DFT results

Ti6GaC4 (space group Cmcm)
functional: r²SCAN
bulk elastic modulus: 197 GPa